Computed values

1. Al(CH₃)₃Cl* + RuCl(CO)₃* -> Ru(CH₃)Cl(CO)₃* + Al(CH₃)₂Cl* on Al-terminated RuAl (100): harmonic transition-state theory on optB88-vdW//rev-vdW-DF2 (remark: the same calculation in rev-vdW-DF2 missed its lab check on barriers) log10 of the backward rate constant in s⁻¹ (300 °C, per site at unit coverages) 8.0
2. the reaction NH2* → NH* + H* on Si-terminated tetragonal MoSi2(112) precovered with 16.9 Si per nm², 1.24 nm² cell: harmonic transition-state theory on rev-vdW-DF2 (remark: this method missed its lab check on clean surfaces' barriers; the surface itself rearranges; the layer rearranges into a lower form than its reference; the layer has a lower arrangement that the search missed; may be too fast, as any rise to the separated fragments isn't counted) log10 of the backward rate constant in s⁻¹ (300 °C, per site at unit coverages) -4.4
3. Mo(NH₃)Cl* dissociation to MoCl* + NH₃* on β-Mo₂N(001) (Mo/N termination): harmonic transition-state theory on optB88-vdW//rev-vdW-DF2 (remark: the same calculation in rev-vdW-DF2 missed its lab check on barriers; the program warned about an electronic state) log10 of the backward rate constant in s⁻¹ (300 °C, per site at unit coverages) 4.2
4. reaction Al(C₂H₅)₂* + IrF₆* → Al(C₂H₅)₂F* + IrF₅* on the Al/Ir-terminated IrAl(110) surface: harmonic transition-state theory on r²SCAN+rVV10//rev-vdW-DF2 (remark: the same calculation in rev-vdW-DF2 missed its lab check on barriers) log10 of the backward rate constant in s⁻¹ (300 °C, per site at unit coverages) -13.4
5. elementary step CH₃NCH₂* + * → CH₂NCH₂* + H* on tetragonal WSi₂(112) with Si termination: harmonic transition-state theory on rev-vdW-DF2 (remark: this method missed its lab check on barriers) log10 of the backward rate constant in s⁻¹ (300 °C, per site at unit coverages) 2.7, log10 of the reaction probability per collision from the gas (300 °C) 0.0
6. *AlCl4 → *AlCl3 + *Cl on the Al/Co-terminated CoAl(110) facet: harmonic transition-state theory on r²SCAN+rVV10//rev-vdW-DF2 (remark: the same calculation in rev-vdW-DF2 missed its lab check on barriers; the barrier may be too low, as DFT didn't follow the whole path; the slab's lower magnetic state isn't used) log10 of the backward rate constant in s⁻¹ (300 °C, per site at unit coverages) 11.3
7. the reaction SiHCl* → SiH* + Cl* on Mo(111): harmonic transition-state theory on r²SCAN+rVV10//rev-vdW-DF2 (remark: the same calculation in rev-vdW-DF2 missed its lab check on barriers; no saddle, as the path falls straight to the products; a reactant or product has no intact minimum) log10 of the backward rate constant in s⁻¹ (300 °C, per site at unit coverages) -5.1
8. dissociation of adsorbed CN into C and N adatoms on Rh(111) with 4.0 preadsorbed C atoms per nm², periodic surface cell of 1.01 square nanometres: harmonic transition-state theory on optB88-vdW//rev-vdW-DF2 (remark: the same calculation in rev-vdW-DF2 missed its lab check on clean surfaces' barriers) log10 of the backward rate constant in s⁻¹ (300 °C, per site at unit coverages) -0.3